Calculated properties

With HSE06, we obtain for ScGa$_{2}$AlO$_{6}$ (space group Cm, monoclinic) a calculated smallest direct gap of 4.478 eV.

With PET-OMat-S (machine-learned potential), we obtain for WMoCo$_{6}$ (space group P$\bar{6}$m2, hexagonal) an energy of formation of -0.08 eV per atom.

With LDA, we obtain for Y$_{2}$Ti$_{2}$O$_{3}$S$_{3}$ (space group P$\bar{4}$m2, tetragonal) (at a pressure of 5 GPa) a density of states within about 0.2 eV of the Fermi level of 0.622 states/eV per atom and a largest spin moment on one atom of 0.000 μB.

With PBEsol, we obtain for FeNiGe (space group P6$_{3}$/mmc, hexagonal) (remark: not the ground state) a density of states within about 0.2 eV of the Fermi level of 1.058 states/eV per atom, a spin polarisation near the Fermi level of -52.68 % and a largest spin moment on one atom of 2.075 μB.

With PET-MAD-S 1.6 (machine-learned potential), we obtain for B$_{4}$NPAs$_{2}$ (space group R3m, rhombohedral) an energy of formation of -0.05 eV per atom.

With r2SCAN+rVV10, we obtain for diamond cubic Si (remark: without LO-TO splitting) a top optical phonon of 519 cm⁻¹. When it is measured, the highest zone-centre phonon is 519 cm⁻¹ (diamond, Raman spectroscopy).

Calculations on Pb2ZrTiO6 (space group R3m) with rSCAN (remark: doubtful: it includes the strain energy of another functional's geometry) yield an energy of formation of -2.69 eV per atom.

With LDA, we obtain for Hf$_{3}$Ni$_{2}$Si$_{3}$ (space group Cmcm, orthorhombic) ((001) plane strained biaxially by +1.5%) a density of states within about 0.4 eV of the Fermi level of 0.475 states/eV per atom.